DFT results

Formula & Space group & Functional & Result \\
\hline
monoclinic Hf₄Zr₂In₃N₃ & No. 15 & r2SCAN & mean Bader charge (Hf) 1.48 e; mean Bader charge (Zr) 1.44 e; mean Bader charge (In) -0.93 e; mean Bader charge (N) -2.01 e \\
monoclinic La₆As₂PTe₃ & No. 12 & r2SCAN+rVV10 & shear modulus 37.2 GPa; Young's modulus 94.1 GPa; Poisson ratio 0.26; density 6.20 g/cm³; hydrostatic bulk modulus 66.7 GPa; universal anisotropy index 1.6 \\